With HSE06, we obtain for KBiTiReO6 [R3m] a largest atomic moment of 1.40 μB, a magnetisation of 0.00 T and a lead of parallel spins over the best other order of -70 meV per magnetic atom.
With r2SCAN, we obtain for KCu2H3S2O10 [C2/m] a bulk modulus of 55 GPa.
Calculations on MgNiFeSnSe4 [P21/m] with r2SCAN+rVV10 yield a largest atomic moment of 3.27 μB, a magnetisation of 0.00 T, a size of the spin polarisation at Fermi level of 0.00 % and a lead of parallel spins over the best other order of -143 meV per magnetic atom.
Calculations on SrMgIn2O5 [P21/m] with r2SCAN yield a volume of 12.9 Å³/atom.
With PBEsol, we obtain for HfSb [P213] a volume of 21.5 Å³/atom.
Calculations on Cr5CoGa3 [P4/nmm] with r2SCAN yield a density of 7.37 g/cm³, an energy above competing phases of 32 meV/atom, a cohesive energy of 3.48 eV/atom and a states at Fermi level of 0.35 per eV per atom.
With r2SCAN, we obtain for the (0001) surface of La2Co7 [R-3m] a surface energy of 1.03 J/m2.
Calculations on In3MoO6 [Ia-3] with r2SCAN yield a net magnetic moment of 0.00 μB/atom.
With r2SCAN, we obtain for Ba3Bi2Se6 [R-3m] (non-spin-polarized) a density of 5.89 g/cm³ and a cohesive energy of 3.79 eV/atom.
With r2SCAN, we obtain for ZnTaN2 [Cmcm] a formation energy of -0.81 eV/atom.
Calculations on Sr2CrOsO6 [P4/nnc] with r2SCAN+U yield a volume of 11.9 Å³/atom.
With r2SCAN+U, we obtain for MnVSiO4 [Pnma] a density of 4.13 g/cm³ and an energy above competing phases of -3 meV/atom.
With r2SCAN fit to orders, we obtain for Y2CoNi [I41md] (transition: Néel) a mean-field Néel temperature by the fit to orders of 536 K, a Curie-Weiss temperature by the fit to orders of 367 K, a magnon bandwidth by the fit to orders of 562 meV and a magnon speed by the fit to orders of 63.6 km/s.
With r2SCAN, we obtain for Na3FeSc2Ir2O9 [P63/mmc] a largest atomic moment of 3.60 μB, a magnetisation of 0.00 T and a lead of parallel spins over the best other order of -330 meV per magnetic atom.
Calculations on GaTiO3 [P-31m] with r2SCAN+U yield a calculated least direct gap of 2.55 eV.
Calculations on WMo2B2(061) [Cmmm] with r2SCAN yield a surface energy of 3.19 J/m2.